Calculated properties

MnIBr2 in Cm by r2SCAN+U+rVV10 => avg. Bader charge (Mn) 1.33 e, avg. Bader charge (I) -0.24 e, avg. Bader charge (Br) -0.55 e
RhTi5S10 in P-1 by r2SCAN => avg. Bader charge (Rh) 0.52 e, avg. Bader charge (Ti) 1.79 e, avg. Bader charge (S) -0.95 e
Ca2PaPuN4 in P2/m by r2SCAN => avg. Bader charge (Ca) 1.45 e, avg. Bader charge (Pa) 2.42 e, avg. Bader charge (Pu) 1.81 e, avg. Bader charge (N) -1.78 e
Na3Sc2InS6 in C2/m by r2SCAN => avg. Bader charge (Na) 0.86 e, avg. Bader charge (Sc) 1.90 e, avg. Bader charge (In) 1.47 e, avg. Bader charge (S) -1.31 e
Y2Ta3Si4 in P21/c by r2SCAN => avg. Bader charge (Y) 1.55 e, avg. Bader charge (Ta) 0.76 e, avg. Bader charge (Si) -1.34 e
KTlH2Cl4 in I422, no. 97 by r2SCAN => avg. Bader charge (K) 0.88 e, avg. Bader charge (Tl) 0.76 e, avg. Bader charge (H) 0.42 e, avg. Bader charge (Cl) -0.62 e
Be2(BO3)F in R-3c by r2SCAN => avg. Bader charge (Be) 1.77 e, avg. Bader charge (B) 2.43 e, avg. Bader charge (O) -1.69 e, avg. Bader charge (F) -0.91 e
KY2OsO6 in P21/c, no. 14 by r2SCAN => avg. Bader charge (K) 0.81 e, avg. Bader charge (Y) 2.24 e, avg. Bader charge (Os) 2.34 e, avg. Bader charge (O) -1.27 e
Ba4Cr2TaS9 in P321, no. 150 by r2SCAN => avg. Bader charge (Ba) 1.50 e, avg. Bader charge (Cr) 1.38 e, avg. Bader charge (Ta) 1.98 e, avg. Bader charge (S) -1.19 e
Sc2Rh2Zn in C2/c, no. 15 by r2SCAN => avg. Bader charge (Sc) 1.57 e, avg. Bader charge (Rh) -1.49 e, avg. Bader charge (Zn) -0.16 e
Ta3TeCl7 in P-3m1, no. 164 by r2SCAN+rVV10 => avg. Bader charge (Ta) 1.61 e, avg. Bader charge (Te) -0.40 e, avg. Bader charge (Cl) -0.63 e
Pr5Ga3 in P4/ncc, no. 130 by r2SCAN => avg. Bader charge (Pr) 1.03 e, avg. Bader charge (Ga) -1.72 e
La2ZnGa3Al4 in P-4m2 by r2SCAN => avg. Bader charge (La) 1.41 e, avg. Bader charge (Zn) -1.05 e, avg. Bader charge (Ga) -1.87 e, avg. Bader charge (Al) 0.96 e
Ti4CoIr3 in I4/mmm, no. 139 by r2SCAN => avg. Bader charge (Ti) 1.51 e, avg. Bader charge (Co) -0.46 e, avg. Bader charge (Ir) -1.86 e
Y6CN2S2 in C2/m, no. 12 by r2SCAN => avg. Bader charge (Y) 1.67 e, avg. Bader charge (C) -2.30 e, avg. Bader charge (N) -2.03 e, avg. Bader charge (S) -1.61 e
Ba2SnS4 in Ama2 by r2SCAN+rVV10 => avg. Bader charge (Ba) 1.51 e, avg. Bader charge (Sn) 1.55 e, avg. Bader charge (S) -1.14 e
CsNaTl2Cl4 in Imma by r2SCAN+rVV10 => avg. Bader charge (Cs) 0.83 e, avg. Bader charge (Na) 0.90 e, avg. Bader charge (Tl) 0.73 e, avg. Bader charge (Cl) -0.80 e
In2Po5 in C2/m, no. 12 by r2SCAN+rVV10 => avg. Bader charge (In) 0.63 e, avg. Bader charge (Po) -0.25 e
Ir6GaAl5 in Cmmm, no. 65 by r2SCAN => avg. Bader charge (Ir) -2.05 e, avg. Bader charge (Ga) 0.89 e, avg. Bader charge (Al) 2.29 e
Li2AgSb in F-43m by r2SCAN => avg. Bader charge (Li) 0.87 e, avg. Bader charge (Ag) -0.50 e, avg. Bader charge (Sb) -1.25 e
Ca3Rh2P2 in Pbcm, no. 57 by r2SCAN => avg. Bader charge (Ca) 1.35 e, avg. Bader charge (Rh) -0.86 e, avg. Bader charge (P) -1.16 e
Ca3PdSi3 in Cmcm, no. 63 by r2SCAN => avg. Bader charge (Ca) 1.35 e, avg. Bader charge (Pd) -1.01 e, avg. Bader charge (Si) -1.01 e
Sc8ZnC4 in C2/m, no. 12 by r2SCAN => avg. Bader charge (Sc) 1.44 e, avg. Bader charge (Zn) -1.88 e, avg. Bader charge (C) -2.42 e
Sm2SnS5 in Pbam, no. 55 by r2SCAN => avg. Bader charge (Sm) 1.96 e, avg. Bader charge (Sn) 1.70 e, avg. Bader charge (S) -1.12 e